First-principles data

| compound | system | method | remark | result |
|---|---|---|---|---|
| an O vacancy with added 2 H near the interface of amorphous HfO2 on amorphous InGa3Zn2O8 | 2.5 Å into the amorphous InGa3Zn2O8 from interface 1 | r2SCAN meta-GGA | one site in one model; one charge is only metastable; the glass itself may hold the carrier; the same calculation in HSE06 missed its lab check | trap energy ET − EV for the +1/0 transition, with respect to the a-InGa3Zn2O8 valence band 2.11 eV |
| interstitial O near the interface of amorphous Al2O3 on amorphous InGa3Zn2O8 | 2.9 Å into the amorphous Al2O3 from interface 2, bonded to 2 O at charge +2, bonded to 3 Al at charge -2 | HISS | one site in one model; a metastable level in HSE06; the glass itself may hold the carrier; the same calculation in HSE06 missed its lab check | trap energy ET − EV for the 0/-1 transition, with respect to the a-InGa3Zn2O8 valence band 2.99 eV |